Calculated properties

Calculations on orthorhombic Fe3CoNi2Ge3 [No. 38] with HSE06 yield a mean density of states in a window of roughly ±0.4 eV centred on E_F of 0.268 states/eV per atom, a spin polarization around the Fermi energy of -4.80 % and a largest local spin magnetic moment μ_spin of 3.118 μ_B.
With r2SCAN, we obtain for substitutional Ag (Ag_{Bi}) in rhombohedral Bi (1-in-32 replacement) (remark: doubtful) a ΔE_sub of 1.34 eV.
Calculations on Hf4Te3SH4Br4 [R3m] with optPBE-vdW yield a V/N of 21.1 Å³ per atom.
Calculations on the monoclinic Ca3Pd4Sn2(010) surface [No. 12] (9.0-Å-thick slab) with r2SCAN (remark: doubtful) yield a mean density of states in a window of roughly ±0.2 eV centred on E_F of 0.574 states/eV per atom.
With MACE-MPA-0 (machine-learned potential), we obtain for the half-Heusler LiMgN(110) surface (7.0-Å-thick slab) an E_surf of 1.22 J m-2.
With WC, we obtain for tetragonal Fe3Co5 [No. 139] a mean density of states in a window of roughly ±0.4 eV centred on E_F of 1.383 states/eV per atom, a spin polarization around the Fermi energy of -17.03 % and a largest local spin magnetic moment μ_spin of 2.423 μ_B.
With PBEsol, we obtain for the cubic PtBiSe(001) surface [No. 198] (12.9-Å-thick slab) a mean density of states in a window of roughly ±0.2 eV centred on E_F of 0.365 states/eV per atom.
With r2SCAN+rVV10, we obtain for SrTlSCl [R3m] an a of 4.251 Å and a lattice constant c of 23.22 Å.
With HSE12s, we obtain for Bi substituting for Mo in A15 Mo3Si [Pm-3n] (1 in 24) a mean density of states in a window of roughly ±0.4 eV centred on E_F of 0.427 states/eV per atom.
Calculations on Ca on the La site (Ca_{La}) in monoclinic LaNbO4 (1-in-4 replacement) with PBEsol (remark: doubtful: the moment doesn't fit the electron count, so bands are partly filled on this k-mesh) yield a net spin magnetisation per cell of 0.759 μ_B and a largest local spin magnetic moment μ_spin of 0.069 μ_B.
With BEEF-vdW, we obtain for As on the Ge site (As_{Ge}) in half-Heusler VCoGe (1-in-8 replacement) a ΔE_sub of 0.08 eV.
Calculations on a neutral Pd vacancy (V_{Pd}) (site 3 of 4) in tetragonal MnPd9Ga2 [No. 123] (simulation box of 48 atoms) with PBEsol (remark: not the ground state) yield a mean density of states in a window of roughly ±0.4 eV centred on E_F of 0.763 states/eV per atom, a spin polarization around the Fermi energy of 6.25 % and a largest local spin magnetic moment μ_spin of 3.793 μ_B.
Calculations on the monoclinic Al2Ge2O7(001) surface [No. 15] (9.1-Å-thick slab) with PBEsol yield an E_vac − E_CBM of 4.70 eV.
Calculations on CeRu2P2 [I4/mmm] with SevenNet-l3i5 (machine-learned potential) yield a V/N of 16.2 Å³ per atom.
Calculations on Ca3Au2AgIn3 [P-62m] with PBEsol yield a V/N of 23.0 Å³ per atom.
With PBE0-1/3, we obtain for a neutral As vacancy (V_{As}) (site 5 of 6) in rhombohedral Al7As6Sb [No. 160] (simulation box of 42 atoms) a computed energy gap between occupied and unoccupied states of 0.000 eV, a net spin magnetisation per cell of 1 μ_B and a largest local spin magnetic moment μ_spin of 0.110 μ_B.
Calculations on the hexagonal RbK2Bi(11-20) surface [No. 187] (15.4-Å-thick slab) with WC (remark: doubtful) yield a work function φ of 1.83 eV.
With PBEsol, we obtain for orthorhombic Ag2HgSiS4 [No. 31] a directionally averaged hole effective mass (harmonic mean) of 0.796 m₀.
With HSE06, we obtain for Sn on the Al site (Sn_{Al}) in Nb4AlC3 MAX phase (25% Sn doping) a mean density of states in a window of roughly ±0.4 eV centred on E_F of 0.264 states/eV per atom.
With HSE06, we obtain for A15 V3Au a mean density of states in a window of roughly ±0.4 eV centred on E_F of 0.826 states/eV per atom.
Calculations on H on the O site (H_{O}) (site 2 of 3) in orthorhombic Ba2SiO4 (1-in-16 replacement) with OFR2 yield a computed widest gap in the density of states around E_F of 3.796 eV and a computed energy gap between occupied and unoccupied states of 0.000 eV.
Calculations on HfTaSeTe3 [Pm] with r2SCAN+rVV10 yield a mean density of states in a window of roughly ±0.4 eV centred on E_F of 0.433 states/eV per atom.
Calculations on the cubic CaTiF6(110) surface [No. 225] (11.6-Å-thick slab) with LDA (remark: doubtful: it includes the strain energy of another functional's geometry) yield an E_surf of 0.59 J m-2.
With r2SCAN+D3(BJ), we obtain for a sheet of BiSb3S2Te4 [Pm] (2 layers) a cleavage energy of 0.31 J m-2.
With r2SCAN+SOC, we obtain for ScRh6Ga5 [Cmmm] a mean density of states in a window of roughly ±0.4 eV centred on E_F of 0.342 states/eV per atom.
Calculations on the double perovskite NaBa2O6I(110) surface (5.9-Å-thick slab) with PBEsol+D3 yield an E_vac − E_CBM of 2.59 eV.
Calculations on a neutral Rh-on-Ni antisite (Rh_{Ni}) (site 2 of 2) in hexagonal FeRhNi6 [No. 187] (simulation box of 24 atoms) with r2SCAN yield a mean density of states in a window of roughly ±0.4 eV centred on E_F of 0.926 states/eV per atom, a spin polarization around the Fermi energy of -62.88 %, a net spin magnetisation per cell of 26.18 μ_B and a largest local spin magnetic moment μ_spin of 3.243 μ_B.
Calculations on the orthorhombic VMo2(010) surface [No. 63] (6.5-Å-thick slab) with vdW-DF2 (remark: doubtful: the k-mesh, or the interpolation on it, may be too coarse) yield a mean density of states in a window of roughly ±0.2 eV centred on E_F of 1.319 states/eV per atom.
Calculations on the rhombohedral Hf2WTiC4(11-20) surface [No. 160] (7.9-Å-thick slab) with HSE06 yield a mean density of states in a window of roughly ±0.2 eV centred on E_F of 0.199 states/eV per atom.
With LDA, we obtain for cubic Nb6AlSn [No. 200] a computed band gap of 0.00 eV.
With PBEsol, we obtain for hexagonal Pd2AgZn6 [No. 189] a mean density of states in a window of roughly ±0.2 eV centred on E_F of 0.286 states/eV per atom.
Calculations on Se on the O site (Se_{O}) in monoclinic Rb2IrO2F4 [No. 12] (1-in-8 replacement) with HSE06 (remark: doubtful) yield a computed widest gap in the density of states around E_F of 1.372 eV.